HSE06 on r2SCAN geometries gives an added Ir atom in a-ZrO2 (charge q = 0, average of all cells) (remark: not checked against measurements; a learned potential made the glass; a lower path may be missing) an activation barrier for moving 10 Å from the ground-state site of 2.64 eV.
DD-PBE0 on r2SCAN geometries predicts that an added Ag atom in a-Al3O3N (charge q = +1, average of all cells) (remark: not checked against measurements; a learned potential made the glass; a lower path may be missing) has an activation barrier for moving 10 Å from the ground-state site of 2.47 eV.
r2SCAN+rVV10 on r2SCAN geometries gives an extra Ni atom in amorphous Ta3N5 (charge +2, mean over cells) (remark: not checked against measurements; a learned potential made the glass; a lower path may be missing) an activation barrier for moving 10 Å from the ground-state site of 2.35 eV.
r2SCAN+rVV10 on r2SCAN geometries predicts that an extra Sn atom in amorphous silicon oxycarbide with 9% C and no H (charge 0, mean over cells) (remark: not checked against measurements; the glass is a bond-switching model; a lower path may be missing) has an activation barrier for moving 10 Å from the ground-state site of 3.25 eV.
PBEsol on r2SCAN geometries gives interstitially incorporated Ru in H-containing amorphous SiOCN (11% H) (charge q = 0, average of all cells) (remark: not checked against measurements; the glass is a bond-switching model; a saddle is unconfirmed; an electronic state is unsure; a lower path may be missing) an activation barrier for moving 10 Å from the ground-state site of 2.35 eV.
PBEsol on r2SCAN geometries predicts that an extra Y atom in fluorosilicate glass (SiOF) with 7% F (charge +1, mean over cells) (remark: not checked against measurements; the glass is a bond-switching model; charge or spin leaves the guest in some cells; a lower path may be missing; an electronic state is unsure) has an activation barrier for moving 10 Å from the ground-state site of 2.69 eV.
DD-PBE0 on r2SCAN geometries gives an extra Ru atom in amorphous ZrSiO4 (charge +1, mean over cells) (remark: not checked against measurements; a learned potential made the glass; an electronic state is unsure) an activation barrier for moving 10 Å from the ground-state site of 1.73 eV.
r²SCAN predicts that one Cu atom inserted into a silicon-rich a-SiN:H network containing 13% hydrogen (charge q = +1, average of all cells) (remark: not checked against measurements; the glass is a bond-switching model; a lower path may be missing) has an activation barrier for moving 10 Å from the ground-state site of 1.54 eV.
r2SCAN+rVV10 on r2SCAN geometries gives an added Rh atom in a-ZrSiO4 (charge q = 0, average of all cells) (remark: not checked against measurements; a learned potential made the glass) an activation barrier for moving 10 Å from the ground-state site of 1.43 eV.
r²SCAN gives an extra Ge atom in amorphous SiOCN with 11% H (charge 0, mean over cells) (remark: not checked against measurements; the glass is a bond-switching model; a lower path may be missing) an activation barrier for moving 10 Å from the ground-state site of 2.74 eV.
PBEsol on r2SCAN geometries predicts that an added Y atom in a-LaAlO3 (charge q = +3, average of all cells) (remark: not checked against measurements; a learned potential made the glass) has an activation barrier for moving 10 Å from the ground-state site of 3.25 eV.